r²SCAN on HSE06 geometries predicts that F on the O site in corundum (Al₂O₃) (charge 0, spin 1/2, about C2 symmetry, nucleus: Al with 6 O at 1.82 to 1.99 Å, 2.76 Å from the atom with the most spin, mean of 2 alike) (remark: this charge is never the stable one; the isotropic part lacks core polarization) has an a_iso(²⁷Al) of 39.8 MHz and a ²⁷Al dipolar hyperfine coupling b (A_∥ = a_iso + 2b) of 1.39 MHz. r²SCAN on HSE06 geometries gives the complex formed by an Al vacancy defect and O on the N site in AlN (charge 0, spin 1, about Cs symmetry, nucleus: Al with 4 N at 1.87 to 1.89 Å, 1.87 Å from the atom with the most spin, mean of 2 alike, the higher in isotropic coupling's size of 2 such) (remark: the isotropic part lacks core polarization) an a_iso(²⁷Al) of -13.8 MHz and a ²⁷Al dipolar hyperfine coupling b (A_∥ = a_iso + 2b) of 0.51 MHz.